Relaxed structures from a DFT study of interstitial Ti at the 30° Shockley partial in Ge (Fd-3m)

They can include metastable forms and reference structures, such as a clean host or a free molecule. Learned potentials proposed many of the starting structures, and made any amorphous part.

The defect in the dipole's cell (Ge576Ti, charge +2, net moment 2 μB), relaxed in r2SCAN:
577
Lattice="21.4749 -19.7064 0.976 20.3655 19.7064 -0.8394 0 0 16.0607" pbc="T T T"
Ge 12.528 9.408 -0.356
Ge 28.772 10.255 -0.282
Ge 17.229 6.142 -0.162
Ge 26.493 6.965 -0.193
Ge 26.474 9.414 -0.2
Ge 14.863 10.224 -0.212
Ge 14.888 12.695 -0.204
Ge 21.941 2.861 -0.056
Ge 17.28 3.684 -0.094
Ge 24.242 3.688 -0.085
Ge 24.189 6.141 -0.138
Ge 19.549 6.956 -0.134
Ge 19.532 9.413 -0.149
Ge 21.85 10.233 -0.145
Ge 21.858 12.69 -0.114
Ge 17.231 13.509 -0.12
Ge 24.173 13.514 -0.143
Ge 17.309 15.969 -0.074
Ge 24.21 15.97 -0.076
Ge 19.644 16.814 -0.025
Ge 19.743 -0.417 0.085
Ge 15.2 0.402 0.072
Ge 22.04 0.406 0.06
Ge 12.935 -0.431 0.152
Ge 12.97 -2.901 0.285
Ge 26.866 -2.856 0.255
Ge 29.283 -6.963 0.427
Ge 31.56 -3.572 0.356
Ge 10.748 -6.302 0.459
Ge 31.612 -6.101 0.484
Ge 10.741 -3.896 0.458
Ge 8.411 -7.021 0.583
Ge 6.146 -2.895 0.702
Ge 34.087 -2.779 0.847
Ge 6.206 -0.41 0.877
Ge 3.95 0.428 0.976
Ge 41.304 -0.42 1.109
Ge 39.024 0.434 1.162
Ge 4.233 2.886 1.203
Ge 34.284 -0.348 1.342
Ge 6.603 3.682 1.283
Ge 6.643 6.149 1.369
Ge 34.565 3.775 1.493
Ge 34.585 6.214 1.537
Ge 8.996 6.925 1.581
Ge 11.349 10.188 1.642
Ge 32.261 3.006 1.711
Ge 13.717 6.13 1.748
Ge 29.958 7.014 1.669
Ge 29.944 9.453 1.693
Ge 9.601 -0.655 1.792
Ge 11.435 2.806 1.753
Ge 13.756 3.664 1.832
Ge 27.667 6.161 1.802
Ge 16.044 6.952 1.83
Ge 16.038 9.416 1.81
Ge 25.316 10.228 1.818
Ge 25.316 12.677 1.844
Ge 18.459 2.861 1.937
Ge 25.415 2.871 1.922
Ge 20.77 3.68 1.941
Ge 27.707 3.707 1.854
Ge 20.715 6.136 1.883
Ge 23.027 6.955 1.87
Ge 23.006 9.409 1.859
Ge 18.366 10.232 1.857
Ge 18.385 12.693 1.89
Ge 20.71 13.517 1.904
Ge 30.097 -0.374 1.999
Ge 25.544 0.415 2.012
Ge 20.762 15.975 1.979
Ge 23.084 16.809 1.957
Ge 16.286 -0.421 2.133
Ge 23.246 -0.416 2.056
Ge 11.75 0.38 2.132
Ge 18.585 0.407 2.09
Ge 18.77 -16.802 2.188
Ge 21.094 -15.981 2.17
Ge 21.137 -13.523 2.246
Ge 21.06 -3.691 2.207
Ge 16.42 -2.876 2.224
Ge 23.371 -2.87 2.21
Ge 16.527 -12.683 2.305
Ge 23.464 -12.71 2.263
Ge 16.523 -10.234 2.331
Ge 23.472 -10.25 2.295
Ge 18.835 -9.418 2.291
Ge 25.802 -9.441 2.344
Ge 18.808 -6.965 2.278
Ge 25.775 -6.978 2.324
Ge 14.172 -6.164 2.345
Ge 21.12 -6.146 2.267
Ge 14.128 -3.711 2.291
Ge 28.044 -3.698 2.304
Ge 28.102 -6.158 2.409
Ge 9.583 -3.011 2.432
Ge 30.343 -2.809 2.371
Ge 32.248 0.649 2.361
Ge 30.469 -10.293 2.511
Ge 11.896 -9.458 2.455
Ge 11.881 -7.02 2.479
Ge 32.822 -7.026 2.612
Ge 7.257 -6.217 2.611
Ti 32.855 -4.404 2.557
Ge 7.279 -3.779 2.655
Ge 35.242 -6.175 2.796
Ge 7.581 0.372 2.801
Ge 35.382 -3.673 2.931
Ge 37.733 -2.852 2.943
Ge 2.836 -0.426 2.977
Ge 0.554 0.421 3.038
Ge 37.917 -0.396 3.175
Ge 35.651 0.413 3.28
Ge 7.801 2.82 3.272
Ge 35.703 2.9 3.449
Ge 10.175 6.073 3.628
Ge 33.43 7.015 3.565
Ge 10.173 3.576 3.687
Ge 31.1 3.888 3.687
Ge 31.094 6.295 3.687
Ge 12.512 6.921 3.728
Ge 12.528 9.408 3.702
Ge 28.789 10.238 3.732
Ge 26.505 6.97 3.819
Ge 26.48 9.42 3.814
Ge 14.861 10.231 3.806
Ge 14.951 2.851 3.885
Ge 28.869 2.897 3.856
Ge 17.272 3.676 3.923
Ge 24.251 3.685 3.928
Ge 17.221 6.136 3.856
Ge 24.2 6.141 3.874
Ge 19.543 6.953 3.882
Ge 19.531 9.412 3.867
Ge 21.85 10.234 3.869
Ge 14.888 12.706 3.868
Ge 21.865 12.692 3.9
Ge 17.229 13.514 3.902
Ge 24.183 13.515 3.869
Ge 24.23 15.973 3.935
Ge 28.898 0.424 3.984
Ge 21.949 2.863 3.958
Ge 17.295 15.972 4.009
Ge 19.629 16.814 4.005
Ge 19.792 -0.414 4.086
Ge 26.634 -0.41 4.071
Ge 15.074 0.399 4.121
Ge 22.089 0.409 4.062
Ge 22.221 -16.814 4.171
Ge 17.643 -15.974 4.225
Ge 24.561 -15.989 4.195
Ge 17.591 -3.696 4.231
Ge 24.547 -3.698 4.242
Ge 19.892 -2.869 4.203
Ge 12.767 -0.457 4.231
Ge 17.672 -13.517 4.293
Ge 24.615 -13.529 4.275
Ge 19.988 -12.7 4.265
Ge 26.955 -12.726 4.343
Ge 19.989 -10.242 4.296
Ge 15.366 -9.42 4.349
Ge 22.309 -9.427 4.3
Ge 15.343 -6.971 4.34
Ge 22.282 -6.97 4.285
Ge 24.602 -6.156 4.316
Ge 17.648 -6.149 4.287
Ge 12.971 -2.904 4.307
Ge 26.86 -2.858 4.279
Ge 13.068 -10.26 4.43
Ge 26.97 -10.258 4.368
Ge 29.29 -6.98 4.445
Ge 29.312 -9.459 4.498
Ge 10.7 -6.172 4.483
Ge 10.683 -3.71 4.49
Ge 8.408 -7.021 4.6
Ge 31.631 -6.169 4.628
Ge 31.623 -3.609 4.603
Ge 6.189 -2.925 4.707
Ge 6.403 -0.459 4.823
Ge 34.116 -2.851 4.928
Ge 4.102 0.407 4.941
Ge 32.315 0.647 4.923
Ge 41.239 -0.421 5.173
Ge 4.255 2.876 5.207
Ge 34.454 -0.406 5.257
Ge 38.957 0.429 5.258
Ge 6.617 3.673 5.278
Ge 6.654 6.143 5.375
Ge 34.588 3.784 5.478
Ge 34.593 6.221 5.547
Ge 32.293 3 5.598
Ge 9 6.925 5.594
Ge 29.953 7.019 5.735
Ge 29.943 9.456 5.735
Ge 11.345 10.24 5.676
Ge 11.404 2.789 5.784
Ge 13.705 6.117 5.772
Ge 27.661 6.161 5.822
Ge 16.036 6.945 5.845
Ge 16.036 9.412 5.828
Ge 25.314 10.225 5.833
Ge 30.261 -0.334 5.918
Ge 18.463 2.862 5.95
Ge 25.411 2.87 5.945
Ge 13.738 3.646 5.853
Ge 27.702 3.707 5.862
Ge 20.717 6.137 5.895
Ge 23.029 6.955 5.88
Ge 23.004 9.408 5.872
Ge 18.365 10.227 5.872
Ge 18.389 12.688 5.908
Ge 25.31 12.674 5.866
Ge 20.714 13.515 5.916
Ge 20.773 3.681 5.953
Ge 20.772 15.973 5.993
Ge 23.096 16.81 5.964
Ge 16.324 -0.422 6.098
Ge 23.221 -0.418 6.104
Ge 18.613 0.409 6.071
Ge 25.509 0.415 6.077
Ge 18.759 -16.805 6.221
Ge 21.085 -15.98 6.196
Ge 21.059 -3.692 6.224
Ge 16.424 -2.877 6.23
Ge 23.368 -2.871 6.229
Ge 21.133 -13.522 6.267
Ge 16.533 -12.679 6.314
Ge 23.46 -12.703 6.283
Ge 16.525 -10.23 6.346
Ge 23.474 -10.243 6.312
Ge 18.836 -9.417 6.309
Ge 18.806 -6.963 6.298
Ge 25.79 -6.966 6.339
Ge 21.118 -6.147 6.286
Ge 14.134 -3.714 6.311
Ge 28.071 -3.673 6.325
Ge 11.575 0.353 6.255
Ge 11.896 -9.462 6.442
Ge 25.805 -9.431 6.364
Ge 11.886 -7.026 6.441
Ge 14.177 -6.167 6.353
Ge 28.123 -6.143 6.428
Ge 30.489 -10.296 6.534
Ge 30.383 -2.756 6.486
Ge 32.858 -6.986 6.644
Ge 7.249 -6.223 6.632
Ge 9.55 -3 6.581
Ge 7.256 -3.787 6.704
Ge 35.193 -6.173 6.838
Ge 35.258 -3.709 6.94
Ge 2.905 -0.424 6.935
Ge 7.393 0.41 6.926
Ge 37.607 -2.879 6.988
Ge 0.621 0.42 7.011
Ge 37.751 -0.41 7.244
Ge 9.53 -0.649 7.256
Ge 7.765 2.842 7.306
Ge 35.45 0.454 7.366
Ge 35.659 2.923 7.473
Ge 10.167 6.076 7.648
Ge 33.433 7.017 7.579
Ge 10.154 3.583 7.709
Ge 31.155 3.707 7.688
Ge 31.14 6.17 7.694
Ge 12.507 6.923 7.749
Ge 12.523 9.404 7.708
Ge 28.772 10.255 7.747
Ge 26.493 6.965 7.835
Ge 26.473 9.414 7.829
Ge 14.859 10.223 7.824
Ge 29.061 0.459 7.95
Ge 14.966 2.851 7.897
Ge 28.866 2.906 7.869
Ge 17.279 3.684 7.935
Ge 24.242 3.688 7.945
Ge 17.228 6.143 7.869
Ge 24.189 6.141 7.891
Ge 19.549 6.956 7.896
Ge 19.532 9.414 7.884
Ge 21.85 10.233 7.885
Ge 14.895 12.692 7.862
Ge 21.858 12.691 7.918
Ge 17.23 13.514 7.914
Ge 24.172 13.514 7.887
Ge 21.941 2.861 7.974
Ge 17.297 15.975 7.997
Ge 24.21 15.97 7.957
Ge 19.633 16.811 8.013
Ge 19.743 -0.416 8.114
Ge 26.758 -0.408 8.054
Ge 15.199 0.403 8.102
Ge 22.041 0.406 8.089
Ge 22.238 -16.815 8.18
Ge 17.618 -15.976 8.248
Ge 24.576 -15.99 8.2
Ge 17.582 -3.693 8.248
Ge 19.884 -2.87 8.219
Ge 12.935 -0.431 8.182
Ge 17.661 -13.518 8.311
Ge 24.624 -13.529 8.283
Ge 19.98 -12.701 8.283
Ge 19.99 -10.243 8.311
Ge 22.31 -9.425 8.316
Ge 22.29 -6.967 8.299
Ge 17.636 -6.148 8.304
Ge 24.612 -6.15 8.33
Ge 24.555 -3.691 8.256
Ge 12.97 -2.901 8.315
Ge 26.875 -2.86 8.297
Ge 26.965 -12.728 8.352
Ge 26.981 -10.257 8.381
Ge 13.05 -10.243 8.446
Ge 15.36 -9.426 8.365
Ge 15.331 -6.976 8.358
Ge 29.319 -9.443 8.508
Ge 29.321 -6.959 8.462
Ge 10.748 -6.302 8.489
Ge 10.741 -3.896 8.488
Ge 31.685 -3.607 8.52
Ge 8.411 -7.021 8.613
Ge 31.654 -6.102 8.579
Ge 6.145 -2.895 8.732
Ge 34.049 -2.824 8.921
Ge 6.206 -0.411 8.908
Ge 3.951 0.428 9.008
Ge 41.3 -0.423 9.143
Ge 39.017 0.423 9.207
Ge 4.234 2.886 9.234
Ge 6.603 3.684 9.313
Ge 34.264 -0.376 9.381
Ge 6.646 6.15 9.4
Ge 34.564 3.776 9.524
Ge 34.585 6.214 9.568
Ge 8.996 6.932 9.612
Ge 32.259 3.01 9.744
Ge 29.957 7.016 9.698
Ge 29.944 9.454 9.723
Ge 11.346 10.258 9.677
Ge 9.601 -0.655 9.822
Ge 11.436 2.806 9.784
Ge 13.716 6.128 9.782
Ge 27.665 6.164 9.831
Ge 16.037 9.415 9.844
Ge 25.316 10.228 9.847
Ge 13.756 3.664 9.864
Ge 27.704 3.712 9.883
Ge 20.715 6.136 9.913
Ge 16.044 6.952 9.862
Ge 23.027 6.955 9.9
Ge 23.006 9.409 9.889
Ge 18.364 10.233 9.889
Ge 18.384 12.694 9.923
Ge 25.316 12.677 9.875
Ge 20.708 13.517 9.936
Ge 30.092 -0.383 10.041
Ge 25.544 0.415 10.041
Ge 18.459 2.862 9.967
Ge 25.415 2.871 9.952
Ge 20.77 3.68 9.97
Ge 20.761 15.975 10.012
Ge 23.082 16.808 9.989
Ge 23.246 -0.416 10.086
Ge 18.585 0.408 10.12
Ge 18.768 -16.81 10.224
Ge 21.091 -15.983 10.202
Ge 21.06 -3.691 10.237
Ge 23.37 -2.869 10.239
Ge 16.286 -0.421 10.163
Ge 11.75 0.38 10.163
Ge 21.137 -13.525 10.278
Ge 16.526 -12.682 10.336
Ge 23.464 -12.709 10.294
Ge 23.476 -10.248 10.326
Ge 18.834 -9.418 10.321
Ge 18.808 -6.964 10.308
Ge 21.12 -6.146 10.297
Ge 14.127 -3.71 10.32
Ge 28.077 -3.685 10.344
Ge 16.419 -2.876 10.253
Ge 16.523 -10.233 10.361
Ge 25.805 -9.436 10.374
Ge 25.789 -6.973 10.353
Ge 14.171 -6.164 10.375
Ge 28.117 -6.149 10.436
Ge 30.393 -2.812 10.424
Ge 32.24 0.653 10.38
Ge 30.492 -10.289 10.543
Ge 11.896 -9.457 10.485
Ge 11.881 -7.019 10.509
Ge 9.584 -3.011 10.462
Ge 32.849 -6.963 10.614
Ge 7.257 -6.217 10.641
Ge 7.279 -3.779 10.685
Ge 35.194 -6.167 10.822
Ge 7.581 0.373 10.832
Ge 35.254 -3.701 10.903
Ge 37.618 -2.891 10.98
Ge 2.835 -0.426 11.008
Ge 0.553 0.419 11.069
Ge 37.897 -0.433 11.205
Ge 35.643 0.41 11.3
Ge 7.802 2.82 11.302
Ge 35.701 2.895 11.477
Ge 33.429 7.017 11.594
Ge 10.173 3.578 11.717
Ge 31.098 3.895 11.716
Ge 10.176 6.074 11.655
Ge 31.092 6.3 11.718
Ge 12.52 9.415 11.711
Ge 12.511 6.93 11.759
Ge 26.504 6.972 11.849
Ge 26.479 9.421 11.844
Ge 14.855 10.234 11.836
Ge 28.79 10.238 11.762
Ge 14.952 2.85 11.915
Ge 28.866 2.908 11.886
Ge 17.222 6.135 11.886
Ge 24.2 6.142 11.905
Ge 19.544 6.953 11.912
Ge 19.531 9.411 11.896
Ge 21.85 10.233 11.9
Ge 14.882 12.706 11.863
Ge 21.865 12.692 11.93
Ge 17.22 13.517 11.932
Ge 24.183 13.514 11.901
Ge 28.89 0.44 12.007
Ge 21.949 2.863 11.988
Ge 17.273 3.676 11.954
Ge 24.25 3.686 11.958
Ge 17.278 15.978 12.009
Ge 24.232 15.972 11.964
Ge 19.615 16.812 12.032
Ge 19.792 -0.413 12.117
Ge 26.632 -0.408 12.102
Ge 22.089 0.409 12.092
Ge 22.222 -16.815 12.201
Ge 24.562 -15.988 12.225
Ge 19.891 -2.868 12.232
Ge 15.074 0.398 12.152
Ge 17.638 -15.974 12.255
Ge 17.671 -13.517 12.322
Ge 24.617 -13.527 12.305
Ge 19.987 -12.7 12.294
Ge 19.989 -10.242 12.325
Ge 22.309 -9.427 12.329
Ge 22.284 -6.969 12.314
Ge 24.604 -6.155 12.341
Ge 17.648 -6.148 12.317
Ge 17.59 -3.695 12.261
Ge 24.545 -3.698 12.271
Ge 12.971 -2.904 12.338
Ge 26.856 -2.857 12.298
Ge 12.767 -0.457 12.261
Ge 26.958 -12.719 12.371
Ge 26.98 -10.25 12.395
Ge 15.366 -9.418 12.379
Ge 15.343 -6.969 12.371
Ge 13.068 -10.259 12.46
Ge 29.32 -9.44 12.517
Ge 29.327 -6.957 12.467
Ge 10.7 -6.172 12.513
Ge 10.683 -3.71 12.521
Ge 31.704 -3.61 12.477
Ge 8.408 -7.021 12.63
Ge 31.664 -6.102 12.569
Ge 6.19 -2.926 12.738
Ge 34.081 -2.838 12.898
Ge 6.403 -0.459 12.853
Ge 32.314 0.654 12.942
Ge 4.103 0.408 12.97
Ge 41.234 -0.423 13.201
Ge 4.256 2.876 13.236
Ge 34.448 -0.409 13.28
Ge 38.951 0.422 13.271
Ge 6.618 3.675 13.307
Ge 6.655 6.145 13.402
Ge 34.587 3.787 13.503
Ge 32.292 3.003 13.623
Ge 34.593 6.222 13.576
Ge 9.001 6.93 13.62
Ge 11.34 10.26 13.684
Ge 11.405 2.789 13.813
Ge 13.705 6.117 13.796
Ge 29.953 7.02 13.766
Ge 16.035 9.41 13.849
Ge 29.943 9.457 13.767
Ge 30.256 -0.318 13.936
Ge 13.738 3.646 13.883
Ge 27.7 3.712 13.892
Ge 20.718 6.136 13.925
Ge 27.66 6.164 13.854
Ge 16.036 6.944 13.876
Ge 23.029 6.955 13.911
Ge 23.005 9.408 13.902
Ge 18.365 10.226 13.9
Ge 25.315 10.225 13.864
Ge 18.386 12.687 13.928
Ge 25.311 12.673 13.896
Ge 20.712 13.515 13.947
Ge 18.464 2.862 13.98
Ge 25.41 2.873 13.976
Ge 20.773 3.681 13.984
Ge 20.774 15.973 14.011
Ge 23.097 16.809 13.992
Ge 16.324 -0.423 14.129
Ge 23.218 -0.417 14.135
Ge 18.613 0.408 14.102
Ge 25.506 0.417 14.106
Ge 18.758 -16.81 14.246
Ge 21.083 -15.981 14.224
Ge 21.132 -13.523 14.296
Ge 16.532 -12.677 14.343
Ge 23.459 -12.703 14.312
Ge 23.474 -10.243 14.341
Ge 18.836 -9.416 14.338
Ge 18.806 -6.963 14.328
Ge 21.118 -6.147 14.315
Ge 14.133 -3.714 14.342
Ge 21.056 -3.691 14.254
Ge 28.061 -3.674 14.348
Ge 16.424 -2.878 14.261
Ge 23.365 -2.87 14.256
Ge 30.373 -2.762 14.317
Ge 11.575 0.353 14.286
Ge 16.525 -10.229 14.375
Ge 25.805 -9.431 14.389
Ge 25.788 -6.966 14.365
Ge 14.177 -6.167 14.383
Ge 28.121 -6.142 14.434
Ge 11.897 -9.462 14.472
Ge 11.886 -7.026 14.472
Ge 30.489 -10.29 14.552
Ge 32.848 -6.958 14.615
Ge 9.551 -3 14.612
Ge 7.25 -6.223 14.663
Ge 7.257 -3.787 14.734
Ge 35.186 -6.161 14.838
Ge 35.242 -3.692 14.912
Ge 37.6 -2.872 14.997
Ge 2.905 -0.423 14.964
Ge 0.62 0.42 15.036
Ge 7.394 0.411 14.956
Ge 9.53 -0.649 15.287
Ge 37.753 -0.405 15.265
Ge 7.765 2.843 15.335
Ge 35.456 0.465 15.371
Ge 35.659 2.931 15.499
Ge 33.433 7.016 15.608
Ge 10.155 3.583 15.738
Ge 31.156 3.706 15.715
Ge 10.166 6.077 15.673
Ge 31.14 6.169 15.725
Ge 12.507 6.923 15.773
Ge 14.966 2.85 15.926
Ge 28.866 2.907 15.897
Ge 29.059 0.459 15.967
Ge 26.755 -0.404 16.084
Ge 22.238 -16.814 16.208
Ge 24.576 -15.99 16.229
Ge 19.884 -2.871 16.25
Ge 17.619 -15.973 16.272
Ge 17.661 -13.516 16.339
Ge 24.623 -13.529 16.312
Ge 19.981 -12.701 16.312
Ge 19.99 -10.242 16.341
Ge 22.31 -9.426 16.345
Ge 22.288 -6.967 16.329
Ge 17.637 -6.148 16.334
Ge 17.582 -3.694 16.279
Ge 24.548 -3.692 16.283
Ge 26.964 -12.729 16.38
Ge 26.975 -10.258 16.408
Ge 15.36 -9.426 16.395
Ge 15.331 -6.976 16.389
Ge 24.61 -6.151 16.356
Ge 13.05 -10.243 16.477
Ge 29.315 -9.448 16.527
